Simulation summary

| formula | system | theory | remark | result |
|---|---|---|---|---|
| P63mc phase of AlN incorporating 1.3×10²¹ P atoms per cm³ in place of 2.78% of its N atoms | periodic array of neutral dopants, at the undoped r2SCAN lattice, no spin-orbit coupling | HSE06 on r2SCAN geometries | not checked against measurements | shift of the conduction band edge on doping (aligned at the host's cores) 0.005 eV; spectral weight kept by the conduction band edge 92 %; share of the conduction band edge on P 0.9 % |
| Si:Mn (Fd-3m, [Mn] = 7.7×10²⁰ cm⁻³, 1.56% of Si sites) | periodic array of neutral dopants, at the undoped r2SCAN lattice, site symmetry -43m, no spin-orbit coupling | TASK on r2SCAN geometries | not checked against measurements; its carriers are neither clearly free nor bound | shift of the conduction band edge on doping (aligned at the host's cores) 0.067 eV; spectral weight kept by the conduction band edge 93 %; share of the conduction band edge on Mn 6.7 %; spin splitting of the conduction band edge (minority minus majority) -0.077 eV |
| F-43m SiGe host with manganese incorporated at 3.12% of the germanium lattice positions (7.3×10²⁰ cm⁻³) | ordered alloy, periodic array of neutral dopants, at the undoped r2SCAN lattice, no spin-orbit coupling | LAK on r2SCAN geometries | not checked against measurements; its carriers are neither clearly free nor bound | shift of the conduction band edge on doping (aligned at the host's cores) 0.020 eV; spectral weight kept by the conduction band edge 82 %; share of the conduction band edge on Mn 16 %; spin splitting of the conduction band edge (minority minus majority) -0.165 eV |
| F-43m SiGe host with cadmium incorporated at 3.12% of the silicon lattice positions (7.3×10²⁰ cm⁻³) | ordered alloy, periodic array of neutral dopants, at the undoped r2SCAN lattice, no spin-orbit coupling | r²SCAN | not checked against measurements; its carriers are neither clearly free nor bound | shift of the conduction band edge on doping (aligned at the host's cores) 0.075 eV; spectral weight kept by the conduction band edge 97 %; share of the conduction band edge on Cd 0.9 % |
| SiC (polytype 4H, P63mc) with 7.6×10²⁰ cm⁻³ of Te impurities at 1.56% occupancy of the C sublattice | periodic array of neutral dopants, site beside 4 Si (hexagonal), at the undoped r2SCAN lattice, site symmetry m, no spin-orbit coupling | TASK on r2SCAN geometries | not checked against measurements; another form is close in energy, and other methods may prefer it | shift of the conduction band edge on doping (aligned at the host's cores) -0.030 eV; spectral weight kept by the conduction band edge 78 %; share of the conduction band edge on Te 2.3 % |
| heavily Tl-doped Si3Ge (P-4m2) with 1.04% substitution on the Si sublattice (3.8×10²⁰ cm⁻³) | ordered alloy, periodic array of neutral dopants, site beside 2 Si and 2 Ge, at the undoped r2SCAN lattice, site symmetry mm2, no spin-orbit coupling | LAK on r2SCAN geometries | not checked against measurements; another form is close in energy, and other methods may prefer it; its carriers are neither clearly free nor bound | shift of the conduction band edge on doping (aligned at the host's cores) 0.021 eV; spectral weight kept by the conduction band edge 98 %; share of the conduction band edge on Tl 0.4 % |